Computed values

formula; case; functional; remark; result
isolated neutral Ne–K diatomic system; lowest electronic state found, classical scattering, repulsive part of the potential, vs. center-of-mass energy; scalar-relativistic CCSD(T); not checked against measurements; "transport cross-section σtr at E = 100 eV 2.62 Å²; transport cross-section σtr at E = 300 eV 1.38 Å²; transport cross-section σtr at E = 1000 eV 0.643 Å²; transport cross-section σtr at E = 3000 eV 0.257 Å²"
baddeleyite (ZrO2); sulfur atom occupying an oxygen lattice site (S_O), on O bonded to 3 Zr at 2.09 Å on average, magnetization 0 μB per cell at charge +2 and 1 μB per cell at charge +1; HSE; "it has rearranged away from the named sites; one charge is never the lowest (negative U); such barriers missed their lab check, and real ones can be far lower"; "classical electron trapping barrier from configuration-coordinate potential energy curves, defect charge +2 before capture 0.15 eV; non-radiative electron-capture barrier by Marcus theory, starting from charge state +2 0.01 eV"